DFT results

When the aqueous cleavage of the Si-H bond of Si(OSiH3)3-H (a cluster model of silicon's native oxide) by OH⁻ (3 further explicit waters, etchant at 1 mol/L, associative path) is calculated with LC-ωPBE-D3(BJ)/SMD//B3LYP-D4 (remark: this method missed its lab check), the free energy of the pre-reaction complex with respect to the isolated reactants at 25 °C is 41.6 kJ mol⁻¹, the free energy of TS1 (Si–O formation with H transfer) relative to the isolated reactants at 25 °C is 48.2 kJ mol⁻¹, the relative free energy ΔG of the adduct IM1 at 25 °C (separated reactants taken as zero) is 8.9 kJ mol⁻¹, the ΔG of TS2 vs. separated reactants (Si–H cleavage, 25 °C) is 51.9 kJ mol⁻¹, the ΔG of the second intermediate vs. separated reactants (bond broken, new group bound to the center, 25 °C) is 30.1 kJ mol⁻¹ and the Gibbs energy ΔG of transition state 3 (involving 2 hydrogen transfers) at 25 °C referenced to the reactants at infinite separation is 34.8 kJ mol⁻¹.
We ran ωB97M-V/C-PCM//B3LYP-D4 on the aqueous cleavage of the Zn-O bond of Zn(OH)(H2O)2-OGa(OH)2(H2O) (a cluster model of an oxide of In, Ga, Zn or Sn, such as IGZO or ITO) by HF2⁻ (3 further explicit waters, etchant at 1 mol/L, a path on which the metal first binds the new group) (remark: this method missed its lab check; includes the metal's uptake of water; the metal may hold too few waters; forms with a further bridge, which can be much lower, were left out) and found that its free energy of the pre-reaction complex with respect to the isolated reactants at 25 °C is -10.9 kJ mol⁻¹, its ΔG‡(TS1) vs. separated reactants (Zn–F formation, 25 °C) is -0.2 kJ mol⁻¹, its ΔG of the first intermediate (bond unbroken, new non-aqua ligand on the metal) vs. separated reactants at 25 °C is -28.6 kJ mol⁻¹, its ΔG of TS2 vs. separated reactants (Zn–F formation, 25 °C) is -12.8 kJ mol⁻¹, its second-intermediate free energy referenced to the free reactants (bond not yet broken, entering group other than water bonded to the metal, 25 °C) is -32.6 kJ mol⁻¹ and its ΔG‡ for Zn-O bond cleavage via TS3 measured from the separated reactants at 25 °C is -15.8 kJ mol⁻¹.
We ran ωB97M-V/SMD//B3LYP-D4 on HF-induced splitting of Ge(OH)2F-SiH3 (SiGe model cluster) at its Ge–Si bond under aqueous conditions (3 additional explicit water molecules, 1 M etchant, associative mechanism) (remark: this method missed its lab check) and found that its free energy of the pre-reaction complex with respect to the isolated reactants at 25 °C is 22.9 kJ mol⁻¹, its Gibbs energy change at 25 °C on going from the separated reactants to transition state 1 (Ge-F formation accompanied by 2 H transfers) is 28.1 kJ mol⁻¹, its ΔG of the adduct intermediate with respect to the separate reactants at 25 °C is 22.1 kJ mol⁻¹, its Gibbs free energy of TS2 (Ge–Si bond cleavage with H transfer) relative to the separated reactants at 25 °C is 192.2 kJ mol⁻¹ and its G(product complex) − G(separated reactants) at 25 °C is 2.0 kJ mol⁻¹.
We ran DLPNO-CCSD(T)/CBS//B3LYP-D4 plus ωB97M-V/SMD solvation on the aqueous-phase oxidation of SiH2F-GeH3 (a model cluster for SiGe) with H2O2 at the Si-Ge bond (stepwise oxidative pathway, 1 M etchant, 3 added explicit waters) (remark: this method missed its lab check) and found that its free energy of the pre-reaction complex with respect to the isolated reactants at 25 °C is 28.7 kJ mol⁻¹, its Gibbs energy change at 25 °C on going from the separated reactants to transition state 1 (Si-O formation accompanied by 2 H transfers) is 63.7 kJ mol⁻¹, its ΔG of the adduct intermediate with respect to the separate reactants at 25 °C is 57.1 kJ mol⁻¹, its Gibbs energy of the second transition state relative to the separated reactants (Ge-O forms, Si-Ge breaks, O-O breaks and 2 H transfers, 25 °C) is 84.6 kJ/mol and its G(product complex) − G(separated reactants) at 25 °C is -441.8 kJ mol⁻¹.
We ran ωB97M-V/SMD//B3LYP-D4 on the SiH(GeH3)(SiH3)-GeH3 + CH3C(O)OOH reaction in water (Si-Ge bond oxidation, cluster model of SiGe) (concerted oxidation with 3 additional explicit waters, etchant concentration 1 mol L⁻¹) (remark: this method missed its lab check) and found that its free energy of the pre-reaction complex with respect to the isolated reactants at 25 °C is 22.3 kJ mol⁻¹, its Gibbs energy of the transition state relative to the separated reactants (Si-O forms, Ge-O forms, Si-Ge breaks, O-O breaks and H transfer, 25 °C) is 121.9 kJ/mol and its G(product complex) − G(separated reactants) at 25 °C is -390.3 kJ mol⁻¹.
We ran ωB97M-V/C-PCM//B3LYP-D4 on the Si(OH)3-SiH3 + HO2⁻ reaction in water (Si–Si bond oxidation, silicon cluster model) (1 further explicit water, etchant at 1 mol/L, multistep oxidation) (remark: this method missed its lab check; with so few waters the separated reactants lie too high, so the etchant seems too reactive) and found that its free energy of the pre-reaction complex with respect to the isolated reactants at 25 °C is -27.6 kJ mol⁻¹, its ΔG‡(TS1) vs. separated reactants (Si–O formation, 25 °C) is -8.6 kJ mol⁻¹, its ΔG of the adduct intermediate with respect to the separate reactants at 25 °C is -26.0 kJ mol⁻¹, its second transition-state free energy at 25 °C for silicon–oxygen bond formation with hydrogen transfer and cleavage of the Si–Si and O–O bonds, referenced to infinitely separated reactants is -1.7 kJ mol⁻¹ and its G(product complex) − G(separated reactants) at 25 °C is -567.8 kJ mol⁻¹.
When the aqueous oxidation of the Si-C bond of Si(OH)3-CH3 (a cluster model of a low-k organosilicate) by H2O2 with F⁻ (3 extra waters included explicitly, relative to the preassociated etchant at 1 M, multistep oxidation path) is calculated with r2SCAN-D4/SMD//B3LYP-D4 (remark: this method missed its lab check), the free energy of the pre-reaction complex with respect to the isolated reactants at 25 °C is -0.3 kJ mol⁻¹, the free energy of TS1 (Si–O formation with H transfer) relative to the isolated reactants at 25 °C is 69.1 kJ mol⁻¹, the ΔG of the adduct intermediate with respect to the separate reactants at 25 °C is 57.1 kJ mol⁻¹, the Gibbs energy of the second transition state relative to the separated reactants (C-O forms, Si-C breaks, O-O breaks and H transfer, 25 °C) is 105.4 kJ/mol and the G(product complex) − G(separated reactants) at 25 °C is -326.6 kJ mol⁻¹.
We ran ωB97M-V/SMD//B3LYP-D4 on Si(OSiH3)3–OSiH3 + H3O⁺(aq) (Si–O acid hydrolysis, SiO2 cluster model) (3 additional explicit water molecules, 1 M etchant, associative mechanism) (remark: this method missed its lab check; probably too high, as the hydronium must stay beside the bond) and found that its free energy of the pre-reaction complex with respect to the isolated reactants at 25 °C is 44.3 kJ mol⁻¹, its relative free energy ΔG of the adduct IM1 at 25 °C (separated reactants taken as zero) is 95.9 kJ mol⁻¹, its free energy of the hydrogen-transfer transition state TS2 with respect to the isolated reactants at 25 °C is 96.8 kJ mol⁻¹, its second-intermediate free energy referenced to the free reactants (adduct, 25 °C) is 85.9 kJ mol⁻¹, its ΔG‡ for Si-O bond cleavage via TS3 measured from the separated reactants at 25 °C is 87.3 kJ mol⁻¹ and its G(product complex) − G(separated reactants) at 25 °C is 59.1 kJ mol⁻¹.
We ran ωB97M-V/SMD//B3LYP-D4 on the NH3-promoted aqueous-phase hydrolysis of the W-O linkage in the WO2(OH)-OWO2OH cluster representing WO3 (explicit solvation by 3 extra waters, 1 molar etchant, hydrolytic mechanism) (remark: this method missed its lab check; includes the metal's uptake of water; the metal may hold too few waters; forms with a further bridge, which can be much lower, were left out) and found that its free energy of the pre-reaction complex with respect to the isolated reactants at 25 °C is -81.9 kJ mol⁻¹, its Gibbs free energy of activation for W–O bond cleavage at 25 °C relative to the separated reactants is -26.8 kJ mol⁻¹ and its G(product complex) − G(separated reactants) at 25 °C is -36.8 kJ mol⁻¹.
When Si(NH2)3–N(CH3)2 + H3O⁺(aq) (Si–N acid hydrolysis, SiCN cluster model) (3 additional explicit water molecules, 1 M etchant, associative mechanism) is calculated with ωB97M-V/SMD//B3LYP-D4 (remark: this method missed its lab check), the free energy of the pre-reaction complex with respect to the isolated reactants at 25 °C is -43.9 kJ mol⁻¹, the ΔG‡(TS1) vs. separated reactants (Si–O formation, 25 °C) is -16.5 kJ mol⁻¹, the relative free energy ΔG of the adduct IM1 at 25 °C (separated reactants taken as zero) is -24.2 kJ mol⁻¹, the Gibbs free energy of TS2 (3 H transfers) relative to the separated reactants at 25 °C is -9.2 kJ mol⁻¹, the second-intermediate free energy referenced to the free reactants (adduct, 25 °C) is -96.1 kJ mol⁻¹ and the Gibbs energy ΔG at 25 °C of transition state 3 (silicon–nitrogen bond cleavage accompanied by hydrogen transfer) referenced to infinitely separated reactants is -59.0 kJ mol⁻¹.
We ran DLPNO-CCSD(T)/CBS//B3LYP-D4 plus ωB97M-V/SMD solvation on the aqueous cleavage of the Si-N bond of Si(OH)3-NHSiH3 (a cluster model of silicon nitride) by F⁻ (1 further explicit water, etchant at 1 mol/L, associative path) (remark: this method missed its lab check; with so few waters the separated reactants lie too high, so the etchant seems too reactive) and found that its free energy of the pre-reaction complex with respect to the isolated reactants at 25 °C is -13.2 kJ mol⁻¹, its ΔG‡(TS1) vs. separated reactants (Si–F formation, 25 °C) is 6.2 kJ mol⁻¹, its relative free energy ΔG of the adduct IM1 at 25 °C (separated reactants taken as zero) is -15.7 kJ mol⁻¹, its second-intermediate free energy referenced to the free reactants (adduct, 25 °C) is 33.7 kJ mol⁻¹ and its G(product complex) − G(separated reactants) at 25 °C is -30.7 kJ mol⁻¹.
We ran ωB97M-V/C-PCM//B3LYP-D4 on the SiH(OH)2–OSiH3 + F⁻ reaction in water (Si–O cleavage, cluster model of HSQ) (3 additional explicit water molecules, 1 M etchant, associative mechanism) (remark: this method missed its lab check) and found that its free energy of the pre-reaction complex with respect to the isolated reactants at 25 °C is 9.4 kJ mol⁻¹, its ΔG‡(TS1) vs. separated reactants (Si–F formation, 25 °C) is 30.3 kJ mol⁻¹, its ΔG of the adduct intermediate with respect to the separate reactants at 25 °C is 16.8 kJ mol⁻¹, its ΔG of TS2 vs. separated reactants (Si–O cleavage, 25 °C) is 48.0 kJ mol⁻¹ and its G(product complex) − G(separated reactants) at 25 °C is 29.0 kJ mol⁻¹.
When wet-chemical Si-Si bond oxidation by aqueous peracetic acid in a SiH(SiH3)F-SiH3 cluster representing silicon (stepwise oxidative pathway, 1 M etchant, 3 added explicit waters) is calculated with ωB97M-V/C-PCM//B3LYP-D4 (remark: this method missed its lab check), the free energy of the pre-reaction complex with respect to the isolated reactants at 25 °C is 23.3 kJ mol⁻¹, the Gibbs energy change at 25 °C on going from the separated reactants to transition state 1 (Si-O formation accompanied by 2 H transfers) is 51.2 kJ mol⁻¹, the ΔG of the adduct intermediate with respect to the separate reactants at 25 °C is 51.2 kJ mol⁻¹, the Gibbs energy at 25 °C of the 2nd TS (forming bond Si–O, breaking bonds Si–Si and O–O, 2 hydrogen transfers) minus that of the separated reactants is 90.4 kJ mol⁻¹ and the G(product complex) − G(separated reactants) at 25 °C is -509.7 kJ mol⁻¹.
We ran ωB97M-V/SMD//B3LYP-D4 on the cleavage of the Si–Si bond in the Si cluster model SiH2(SiH3)-SiH3 by NH3 in water (reactants plus 3 explicit H2O, etchant conc. 1 M, direct non-adduct route) (remark: this method missed its lab check) and found that its free energy of the pre-reaction complex with respect to the isolated reactants at 25 °C is 32.2 kJ mol⁻¹, its ΔG‡ of the first step (concerted Si–N formation and Si–Si cleavage) measured from the separated reactants at 25 °C is 142.1 kJ mol⁻¹, its ΔG(separated reactants → intermediate) at 25 °C, with the bond cleaved and a new substituent on the central atom is 136.8 kJ mol⁻¹, its Gibbs free energy of TS2 (2 H transfers) relative to the separated reactants at 25 °C is 149.9 kJ mol⁻¹ and its G(product complex) − G(separated reactants) at 25 °C is -26.3 kJ mol⁻¹.
When H2SO4-induced splitting of Si(OSiH3)F2-OSiH3 (SiO2 model cluster) at its Si–O bond under aqueous conditions (associative reaction path, 1 M etchant as a preformed complex, 3 added explicit waters) is calculated with LC-ωPBE-D3(BJ)/SMD//B3LYP-D4 (remark: this method missed its lab check), the free energy of the pre-reaction complex with respect to the isolated reactants at 25 °C is 35.5 kJ mol⁻¹, the ΔG‡(TS1) vs. separated reactants (Si–O formation, 25 °C) is 59.5 kJ mol⁻¹, the relative free energy ΔG of the adduct IM1 at 25 °C (separated reactants taken as zero) is 54.7 kJ mol⁻¹, the second-intermediate free energy referenced to the free reactants (adduct, 25 °C) is 70.7 kJ mol⁻¹ and the G(product complex) − G(separated reactants) at 25 °C is 56.0 kJ mol⁻¹.
We ran r2SCAN-D4/SMD//B3LYP-D4 on the aqueous-phase oxidation of Ge(SiH3)2F-SiH3 (a model cluster for SiGe) with H2O2 at the Ge-Si bond (stepwise oxidative pathway, 1 M etchant, 3 added explicit waters) (remark: this method missed its lab check) and found that its free energy of the pre-reaction complex with respect to the isolated reactants at 25 °C is 24.0 kJ mol⁻¹, its Gibbs energy change at 25 °C on going from the separated reactants to transition state 1 (Si-O formation accompanied by 2 H transfers) is 67.8 kJ mol⁻¹, its ΔG (separated reactants → intermediate, bond uncleaved, T = 25 °C) is 65.8 kJ mol⁻¹, its Gibbs energy of the second transition state relative to the separated reactants (Ge-O forms, Ge-Si breaks, O-O breaks and 2 H transfers, 25 °C) is 74.0 kJ/mol and its G(product complex) − G(separated reactants) at 25 °C is -411.3 kJ mol⁻¹.